(101) face of α-cristobalite (SiO2) bearing 4.9 single silanols (≡Si–OH) per square nanometre, reaction O-Sn(OMe)3* + NH3 → O-Sn(NH2)(OMe)2* + MeOH (co-reactant's ligand exchange; following O-H* + Sn(OMe)4 → O-Sn(OMe)3* + MeOH; the grafted Sn is bonded to one O and one OH of the surface), calculated in a cell of 1.63 square nanometers by r²SCAN+rVV10 -> highest occupied level of the slab (after the step, with any gaseous product gone, relative to vacuum) -6.91 eV, lowest unoccupied level of the slab (after the step, with any gaseous product gone, relative to vacuum) -2.45 eV, change in the cell's outward dipole (after the step, with any gaseous product gone, from the surface before the step) 0.00 e Å